Computed values

Compound & Space group & System & Theory & Remark & Substitution energy E$_{sub}$ [eV] \\
\hline
α-Zn$_2$SiO$_4$ & - & magnesium-for-zinc substitution (Mg$_{\mathrm{Zn}}$) (site 2 of 2), 1 out of 12 & r2SCAN+rVV10 & - & -2.7 \\
WNa$_6$P$_4$ & P6$_3$mc, #186 & sulfur-for-phosphorus substitution (S$_{\mathrm{P}}$) (7-fold site), 1 out of 16 & r²SCAN & - & -0.8 \\
CrSc$_2$C$_2$ & C2/m, #12 & lutetium-for-scandium substitution (Lu$_{\mathrm{Sc}}$) (4-fold site), 1 out of 12 & OFR2 & doubtful: it includes the strain energy of another functional's geometry & 0.2 \\
Zr2AuZn & I4/mmm & In substituting for Zn, 1 in 8 & r2SCAN+rVV10 & - & -0.3 \\
Be2Sn2P3As & C2 & Pb substituting for Sn, 1 in 12 & r2SCAN+SOC & doubtful: it includes the strain energy of another functional's geometry & 0.8 \\
Ag$_2$GeSTe$_2$ & Cm, #8 & magnesium-for-silver substitution (Mg$_{\mathrm{Ag}}$), 1 out of 12 & MACE-MPA-0 (machine-learned potential) & - & -1.6 \\
Sb4Te3 & R-3m & Ga substituting for Sb (6-fold site), 1 in 16 & LDA & doubtful: it includes the strain energy of another functional's geometry & -0.3 \\
Li$_4$SeO$_5$ & C2/c, #15 & sulfur-for-selenium substitution (S$_{\mathrm{Se}}$), 1 out of 4 & PBEsol & - & -1.6 \\
ordered MoS$_{1.75}$Te$_{0.25}$ & P3m1, #156 & iron-for-molybdenum substitution (Fe$_{\mathrm{Mo}}$) (site 4 of 4), 1 out of 12 & vdW-DF2 & doubtful: it includes the strain energy of another functional's geometry & 1.5 \\
wolframite TaInO$_4$ & - & germanium-for-tantalum substitution (Ge$_{\mathrm{Ta}}$), 1 out of 4 & PET-OMat-S+D3(BJ) (machine-learned potential) & - & 6.4 \\
beta-ZrSi & Cmcm & Pb substituting for Si, 1 in 12 & r²SCAN & - & 2.6 \\
W$_2$V & I4/mmm, #139 & titanium-for-vanadium substitution (Ti$_{\mathrm{V}}$), 1 out of 9 & LDA & doubtful: it includes the strain energy of another functional's geometry & 0.2 \\
IrRuO$_4$ & Cmmm, #65 & chlorine-for-oxygen substitution (Cl$_{\mathrm{O}}$) (next to 2 Ir and 1 Ru), 1 out of 16 & vdW-DF-cx & doubtful: it includes the strain energy of another functional's geometry & 2.8 \\
B2 CoAl & Pm-3m & Pb substituting for Al, 1 in 16 & HSE06 & - & 4.5 \\
Zr$_3$Si$_3$N$_8$ & R3, #146 & carbon-for-nitrogen substitution (C$_{\mathrm{N}}$) (next to 3 Zr), 1 out of 16 & r²SCAN & - & 4.5 \\
In$_6$TeS$_3$Se$_2$ & P3m1, #156 & arsenic-for-sulfur substitution (As$_{\mathrm{S}}$) (site 2 of 3), 1 out of 9 & vdW-DF2 & doubtful: it includes the strain energy of another functional's geometry & 1.5 \\